Simulation summary

crystal & symmetry & functional & result \\
\hline
Pd6Sn2S & P-62m & r²SCAN & electric field gradient V$_{zz}$ at Sn 15.3 ×10²¹ V/m²; Sn-site field-gradient asymmetry parameter 0.00; electric field gradient V$_{zz}$ at S -2.79 ×10²¹ V/m²; S-site field-gradient asymmetry parameter 0.00; magnitude of C$_{Q}$(S) 4.68 MHz; frequency of the uppermost S NQR line 2.34 MHz \\
BaHgSn & P6$_{3}$/mmc, #194 & r²SCAN & electric field gradient V$_{zz}$ at Ba 0.46 ×10²¹ V/m²; Ba-site field-gradient asymmetry parameter 0.00; magnitude of C$_{Q}$(Ba) 2.61 MHz; frequency of the uppermost Ba NQR line 1.30 MHz; electric field gradient V$_{zz}$ at Sn -18.8 ×10²¹ V/m²; Sn-site field-gradient asymmetry parameter 0.00 \\